DFT results

formula; case; method; remark; result
m-HfO2(-111) with surface hydroxyls present as bridging OH (2.3 nm⁻²) and terminal OH (2.3 nm⁻²); tricarbonyl(trimethylenemethane)ruthenium adsorbed, 1.31 nm² periodic slab model; transition-state theory on rev-vdW-DF2//r2SCAN+rVV10; not checked against measurements; "Arrhenius activation energy Ea,des for desorption of the intact molecule, T = 250 °C 0.56 eV; log10(k_des/s⁻¹) for molecular desorption at 150 °C 11.2; log10(k_des/s⁻¹) for molecular desorption at 250 °C 12.5"
clean tungsten (110) surface; "(diisopropylamino)silane adsorbed on a full inhibitor layer of aniline (bound by aniline → C6H6N* + ½ H2; 2.7 per nm²), less one molecule per cell,, 1.48 nm² periodic slab model"; transition-state theory on optB88-vdW//r2SCAN+rVV10; "not checked against measurements; with estimated vibrations"; "Arrhenius activation energy Ea,des for desorption of the intact molecule, T = 250 °C 3.24 eV; log10(k_des/s⁻¹) for molecular desorption at 150 °C -19.9; log10(k_des/s⁻¹) for molecular desorption at 250 °C -12.5; log10(k_des/s⁻¹) for molecular desorption at 350 °C -7.5"
a-SiO2 with a surface OH coverage of 4.1 per nm²; "HfCl4 adsorbed on a full inhibitor layer of (dimethylamino)dimethyl(octyl)silane (bound by SiMe2(nOct)(NMe2) + H* → SiC10H23* + C2H7N; 2.8 per nm²), 1.45 nm² periodic slab model"; transition-state theory on r2SCAN+rVV10; "not checked against measurements; one patch of a glass that a learned potential made; the slab has a lower form; with estimated vibrations"; "Arrhenius activation energy Ea,des for desorption of the intact molecule, T = 250 °C 0.54 eV; lg(A/s⁻¹) for desorption of the undissociated molecule, T = 250 °C 16.5; log10(k_des/s⁻¹) for molecular desorption at 150 °C 10.0; log10(k_des/s⁻¹) for molecular desorption at 250 °C 11.2; log10(k_des/s⁻¹) for molecular desorption at 350 °C 12.1"
clean TiN(100) surface; "MoCl5 adsorbed on a full inhibitor layer of benzaldehyde (bound by benzaldehyde → benzaldehyde*; 2.2 per nm²), 1.78 nm² periodic slab model"; transition-state theory on optB88-vdW//r2SCAN+rVV10; "not checked against measurements; with estimated vibrations"; "Arrhenius activation energy Ea,des for desorption of the intact molecule, T = 400 °C 3.74 eV; log10(k_des/s⁻¹) for molecular desorption at 250 °C -16.8; log10(k_des/s⁻¹) for molecular desorption at 400 °C -8.7; log10(k_des/s⁻¹) for molecular desorption at 550 °C -3.6"
clean ruthenium (0001) surface; "bis(cyclopentadienyl)dimethylhafnium adsorbed on a full inhibitor layer of trimethoxy(propyl)silane (bound by Si(nPr)(OMe)3 → SiC6H15O3* + ½ H2; 1.9 per nm²), less one molecule per cell,, 1.57 nm² periodic slab model"; transition-state theory on optB88-vdW//r2SCAN+rVV10; "not checked against measurements; with estimated vibrations"; "Arrhenius activation energy Ea,des for desorption of the intact molecule, T = 250 °C 1.58 eV; log10(k_des/s⁻¹) for molecular desorption at 150 °C 1.5; log10(k_des/s⁻¹) for molecular desorption at 250 °C 5.1; log10(k_des/s⁻¹) for molecular desorption at 350 °C 7.6"